Computed values

- bare tungsten(110), reaction HfCl4 → HfCl3* + Cl* at a full inhibitor layer of (dimethylamino)dimethyl(3,3,3-trifluoropropyl)silane (bound by SiMe2(C2H4CF3)(NMe2) → SiC6H13NF3* + CH3*; 1.3 per nm²), less one molecule per cell,, 1.48 nm² surface unit cell, gas-phase pressure of 10 Pa: transition-state theory on r2SCAN+rVV10 (remark: not checked against measurements; with estimated vibrations) log10 of the prefactor of the reaction from the adsorbed state in s⁻¹ (250 °C) 13.1, log10 of the rate constant of the reaction from the adsorbed state in s⁻¹ (250 °C) 10.5
- bare TiN(100), reaction Ru(cymene)(chd) → Ru(chd)* + cymene* (Ru(cymene)(chd) = (1,3-cyclohexadiene)(p-cymene)ruthenium) at a full inhibitor layer of bis(dimethylamino)dimethylsilane (bound by SiMe2(NMe2)2 → SiC4H12N* + C2H6N*; 1.1 per nm²), less one molecule per cell,, 1.78 nm² cell, gas at 10 Pa: transition-state theory on r2SCAN+rVV10 (remark: not checked against measurements; from a constrained structure, not a true saddle; with estimated vibrations) log10 of the prefactor of the reaction from the adsorbed state in s⁻¹ (250 °C) 12.6, log10 of the rate constant of the reaction from the adsorbed state in s⁻¹ (250 °C) -9.3